First-principles data

formula; symmetry; system; functional; substitution energy E_sub [eV]
Ti3NbC2N2; R3m; P_C center (next to 6 Ti), site fraction 1/8; HSE06 hybrid DFT; 1.6
SrCo2GeP; I4mm; Pb_Ge center, site fraction 1/5; r2SCAN meta-GGA; 1.3
CaIrO3; Cmcm; S substituting for O (4-fold site), 1 in 18; SevenNet-l3i5 (machine-learned potential); 3.3
Nb2Mn3Pt; R-3m; Au_Pt center, site fraction 1/4; SevenNet-0 (machine-learned potential); 1.8